formula, symmetry, system, method, remark, result
4H-silicon carbide, "P6₃mc, hexagonal", "B diffusing interstitially, q=+3", HSE06, -, 2D migration barrier in the (0 0 1) plane 1.50 eV
diamond-cubic silicon, -, "Sb diffusing interstitially, q=+1", r²SCAN, "In r2SCAN a form with the displaced host atom further from the guest, or the host further rearranged, lies up to 0.3 eV below the lowest compact form", three-dimensional diffusion barrier 1.03 eV
monoclinic hafnia, -, "diffusion of Hf-site In via Hf vacancies, q=-5", RPA+ on r2SCAN's orbitals, "The guest and the vacancy have formal charges of one sign, so they may repel, and be kept together only by the definition; this method missed its lab check", E_m along [0 0 1] 2.97 eV
zincblende zinc telluride, -, "N diffusing interstitially, q=0, unpaired electrons: 1", HSE06, "The search reached its limit of time before it had tried every likely hop, so a lower path is likelier than usual; this method missed its lab check", three-dimensional diffusion barrier 0.87 eV